* 3C-CSi (F$\bar{4}$3m, #216), substitutional iridium impurity at the silicon site (Ir$_{Si}$), 3C polytype, charge 0, spin 1/2, about Cs symmetry, nucleus: C with 4 Si at 1.88 to 1.89 Å, 4.77 Å from the atom with the most spin, mean of 2 alike, the 4th highest in isotropic coupling's size of 4 such: r2SCAN on HSE06 geometries (remark: probably depends on the cell's size; in a test radical the isotropic part was over 25% off the all-electron value) ¹³C Fermi contact term a 11.0 MHz, b(¹³C) (where A∥ = a + 2b) 0.60 MHz